DFT results

compound, symmetry, theory, computed Eg [eV], measured
corundum-type gallium sesquioxide, -, evGW0, 5.47, "band gap = 5.1 eV (α, corundum)"
YAl₃Se₆, "P3̄1c, No. 163", HSE06, 3.71, -
scandium digermanate (Sc₂Ge₂O₇), "P4₁2₁2, No. 92", r2SCAN, 4.74, -
Y₂AlCrO₆, "P2₁/c, No. 14", r2SCAN+U, 3.65, -